DFT results

Within r2SCAN meta-GGA, Ca2Ga2GeO7 [P2_1] (remark: without LO-TO splitting) is found to have an ω_max(Γ) of 840 cm-1.
Within r2SCAN+U, CoSn2O5 [Cmcm] (at 600 K) is found to have a cutoff frequency for 50% of the phonon heat transport of 59 cm-1 and a cutoff frequency for 90% of the phonon heat transport of 253 cm-1.
Tl2Zr3OF12 [R-3m] (at a temperature of 300 K) was studied in r2SCAN meta-GGA, where its κ_L along a equals 1.0 W/(m K), its lattice thermal conductivity κ_l in the b direction equals 1.0 W/(m K) and its κ_L,c equals 0.51 W/(m K).
Within HSE06 hybrid DFT, β-Dy2B4O9 is found to have a clamped-ion dielectric permittivity ε(∞) of 3.29, a refractive index (RI) of 1.81, a birefringence δ of 0.040, a below-gap reflectance of 0.084 and an α_e of 14.2 Å³ per formula unit.
monoclinic CoGe was studied in r2SCAN meta-GGA, where its TCR at 300 K equals 0.37 % per K, its volume resistivity at 77 K equals 2.2 μΩ cm, its ρ_wire (8 nm, 300 K, best of three axes) equals 9.4 μΩ cm, its current-weighted average electron MFP ⟨ℓ⟩ at 300 K equals 8.0 nm, its Drude scattering time τ at 300 K equals 17 fs and its electronic contribution to the thermal conductivity at 300 K (Wiedemann–Franz law) equals 49 W/(m K).
Within r2SCAN meta-GGA, Mg2ZrO4 [C2/m] (at 300 K) is found to have a κ_L along a in a single 100 nm grain of 4.4 W/(m K), a phonon thermal conductivity in the b direction inside one 100 nm grain of 10 W/(m K) and a lattice thermal conductivity along the c axis within a single 100 nm grain of 6.0 W/(m K).
hexagonal antiperovskite Ba3SbN was studied in HSE06 + SOC, where its relaxation-time-normalized electrical conductivity of the undoped crystal at 900 K equals 0.0014 ×10¹⁸ per Ω m s.
Within r2SCAN meta-GGA, Dy3BeCrS7 [P6_3] is found to have a maximum phonon wavenumber of 556 cm-1, a highest zone-center longitudinal optical phonon frequency of 546 cm-1, a DOS-weighted average phonon frequency ω_av of 230 cm-1, an equivalent Debye temperature for the first phonon frequency moment of 442 K, a largest phonon DOS gap of 152 cm-1 and a zero-point energy (ZPE) of 42.8 meV per atom.
Within r2SCAN+U, MgFeCr4O8 [Cm] is found to have a calculated minimum direct band gap of 2.07 eV.
SiPN3 [Cc] was studied in r2SCAN meta-GGA, where its static dielectric constant ε_0 equals 7.7.
Nb6Zn7 [R-3m] was studied in r2SCAN meta-GGA, where its plasma frequency along the a axis equals 2.0 eV and its ħω_p,c equals 2.7 eV.
Ag4Bi2O5 [Pnna] was studied in HSE06 hybrid DFT, where its clamped-ion dielectric permittivity ε(∞) equals 5.77, its refractive index (RI) equals 2.40, its birefringence δ equals 0.087, its below-gap reflectance equals 0.170 and its α_e equals 26.7 Å³ per formula unit.
Within r2SCAN + SOC, holes in CaCu2Si2 [I4/mmm] (remark: The undoped crystal's own electrons and holes change the coefficient by 10 μV/K or more up to 10²¹ per cm³ at 300 K, up to 10²¹ at 600 K and up to 10²¹ at 900 K, and the second set's often at heavier doping and lower temperature too. Those values hang on the overlap, and on giving electrons and holes the same relaxation time. r2SCAN can close a real gap) is found to have a Seebeck coefficient (1e+18 cm⁻³ doping, 300 K) of 1 μV/K, a Seebeck coefficient (1e+19 cm⁻³ doping, 300 K) of 1 μV/K, a Seebeck coefficient (1e+20 cm⁻³ doping, 300 K) of 1 μV/K and a Seebeck coefficient (1e+21 cm⁻³ doping, 300 K) of 1 μV/K.
PbCo2(HPO3)3 [Cm] was studied in r2SCAN+U, where its c_V(298 K) equals 0.489 kJ/(kg K).
Li2CN2 [I4/mmm] was studied in r2SCAN meta-GGA, where its rms vibrational amplitude of lithium along a single axis at T = 298 K equals 0.128 Å, its rms vibrational amplitude of carbon along a single axis at T = 298 K equals 0.106 Å and its rms vibrational amplitude of nitrogen along a single axis at T = 298 K equals 0.119 Å.
Within r2SCAN meta-GGA, CoRu3 [P-6m2] is found to have a ΔV_ZP/V_static of 0.37 % of volume, an equilibrium volume at 300 K of 13.05 Å³ per atom, a crystal density (300 K) of 11.52 g/cm^3, a B_static of 288 GPa, a bulk modulus B at 0 K of 284 GPa and a bulk modulus B at 300 K of 278 GPa.